| formula | system | functional | remark | result |
|---|---|---|---|---|
| a-HfO$_2$ slab with 6.7 surface OH per nm² | reaction MoO2Cl2 → MoO2Cl* + Cl* at a full inhibitor layer of bis(dimethylamino)dimethylsilane (bound by SiMe2(NMe2)2 + H* → SiC4H12N* + C2H7N; 1.7 per nm²), less one molecule per cell,, 1.19 nm² cell, gas at 10 Pa | transition-state theory on optB88-vdW//r2SCAN+rVV10 | not checked against measurements; from a constrained structure, not a true saddle; in the adsorbed product the ligand only bridges to the surface; no saddle was found; one patch of a glass that a learned potential made; the product can fall back, so it assumes a further step that takes 1 s; with estimated vibrations | log10 of the site-normalized net reaction rate in s⁻¹ at 250 °C, with competing channels neglected -1.1; log10 of the site-normalized net reaction rate in s⁻¹ at 400 °C, with competing channels neglected -3.6; log10 of the site-normalized net reaction rate in s⁻¹ at 550 °C, with competing channels neglected -5.4 |
| pristine TiN(100) | reaction Si2Cl6 → SiCl3* + SiCl3* at a full inhibitor layer of aniline (bound by aniline → C6H6N* + ½ H2; 4.5 per nm²), 1.78 nm² cell | r2SCAN+rVV10 | other bonds change too; the inhibitors move aside, over an unknown barrier | Bader partial charge on the reacting Ti atom in the transition-state structure 1.83 e |
| bare W(110) | dimethylbis(methylcyclopentadienyl)hafnium adsorbed on a full inhibitor layer of bis(dimethylamino)dimethylsilane (bound by SiMe2(NMe2)2 → SiC4H12N* + C2H6N*; 1.3 per nm²), less one molecule per cell,, 1.48 nm² cell | optB88-vdW//r2SCAN+rVV10 | not checked against measurements; the inhibitors move aside, over an unknown barrier | molecular adsorption energy (negative if bound) -1.35 eV |
| amorphous SiO2 with 4.1 F per nm² | reaction Hf(NEtMe)4 → Hf(NEtMe)3* + NEtMe* (opening one of the surface's Si-O bonds; Hf(NEtMe)4 = tetrakis(ethylmethylamido)hafnium), 1.45 nm² cell | HSE06-D3(BJ)//r2SCAN+rVV10 | not checked against measurements; one patch of a glass that a learned potential made; the slab has a lower form | adsorbed-product state energy with respect to the isolated reactants (with annealing of the surface) -1.90 eV |
| clean (0001) surface of ruthenium | reaction [C3H3N2]* + Ru(tmm)(CO)3 → [C3H3N2]Ru(tmm)(CO)2* + CO (Ru(tmm)(CO)3 = tricarbonyl(trimethylenemethane)ruthenium) at a full inhibitor layer of imidazole (bound by imidazole → C3H3N2* + ½ H2; 4.4 per nm²), 1.57 nm² cell | r2SCAN+rVV10 | not checked against measurements; the separated products may be too high | reaction energy from the separated reactants to the separated products 0.43 eV |